Computed values

r²SCAN gives AlSiCN in P3m1, trigonal a shear elastic modulus of 157 GPa and a Young's modulus (Y) of 380 GPa. a dielectric-dependent hybrid with spin–orbit coupling gives the PbZrO₃/PbHfO₃ heterojunction on a (001) Ca₀.₅Pb₀.₅HfO₃ substrate (remark: this method failed a lab check: barrier for electrons) a conduction band offset (PbHfO₃ relative to PbZrO₃) of 0.0660 eV. HSE06 with spin–orbit coupling gives the CdSe/InAs heterojunction on a (110) GaSb substrate a valence band offset (CdSe relative to InAs) of -0.825 eV, a computed energy gap of CdSe of 1.39 eV and a computed energy gap of InAs of 0.253 eV. r2SCAN+rVV10 gives ScPt (111) on top of CoSn (0001) a W_sep of 3.01 J/m², a minimum distance across the interface d_min of 2.54 Å and a contact potential difference of -0.373 eV. r2SCAN+rVV10 with HSE06 band edges gives a Sb (0001)/YF₃ (111) stack an n-type SBH of 4.58 eV. r2SCAN+rVV10 predicts that Ag (110) on top of Mn₅Ge₃ (101̄0) has a W_sep of 2.22 J/m², a minimum distance across the interface d_min of 2.59 Å and a contact potential difference of -0.609 eV. r2SCAN+rVV10 predicts that Na (110) on top of TlBr (110) has a minimum distance across the interface d_min of 2.80 Å and an interface dipole barrier of -0.661 eV. r²SCAN predicts that the (100) surface of Li2AlF5 in Cmcm has an E_surf of 0.54 J/m². r2SCAN+rVV10 gives CuS (0001) on top of TaN (112̄0) (P6̄m2) a minimum distance across the interface d_min of 1.96 Å. r2SCAN+rVV10 gives ferroelectric orthorhombic HfO₂ (100) on top of Ca₂ZnN₂ (001) a W_sep of 1.60 J/m², a minimum distance across the interface d_min of 2.24 Å and an interface dipole barrier of 2.95 eV. r2SCAN+rVV10 predicts that Sn (110) on top of RuO₂ (110), lattice match 4 has a W_sep of 1.67 J/m², a minimum distance across the interface d_min of 2.04 Å and a contact potential difference of -0.909 eV. a dielectric-dependent hybrid with spin–orbit coupling predicts that the β-Al₀.₇₅In₀.₅Ga₀.₇₅O₃/β-Ga₂O₃ heterojunction on a (2̄01) β-Ga₂O₃ substrate (remark: this method failed a lab check: barrier for holes) has a valence band offset (β-Al₀.₇₅In₀.₅Ga₀.₇₅O₃ relative to β-Ga₂O₃) of 0.261 eV.